BaCu2O4 [Cmmm], start: r²SCAN by GW (G0W0@r2SCAN) => calculated band-gap energy 2.6 eV
SiS2 [P4/nmm] by DFT-r2SCAN => bulk modulus B 10 GPa
ZnSiSb2 [I-42d] by DFT-HSE06 => calculated Eg (direct) 1.29 eV, calculated Eg^SOC 0.97 eV, ρ_calc 5.07 g/cc, signed distance to the hull of all other phases (positive above) 49 meV per atom
BaPt2Be2 [I4/mmm] by DFT-r2SCAN => formation energy per atom -0.7 eV/atom